| formula | case | theory | remark | ΔRA relative to the clean boundary [fΩ m²] | Sharvin-corrected specific resistance [fΩ m²] | 1 − T̄ (T̄ = mean electron transmission probability) [%] | Landauer conductance per unit cross-sectional area [×10¹⁵ S/m²] |
|---|---|---|---|---|---|---|---|
| Σ3 (112) symmetric tilt grain boundary about the [1-10] axis in CsCl-type NiAl, with P substituting for Al | 4.98 solute atoms per nm² | PBEsol + Landauer transport | the same calculation in r2SCAN missed its lab check on pure metals' clean boundaries; may not be converged | 0.282 | 0.563 | 37.2 | 0.6608 |